Simulation summary

Within AM05, Sr2Mg2Ag4Al3In [Cm] (remark: doubtful: it includes the strain energy of another functional's geometry) is found to have a mixing enthalpy with respect to P-3m1 SrMgAg2In2 and P-3m1 SrMgAg2Al2 of 2.635 meV/atom.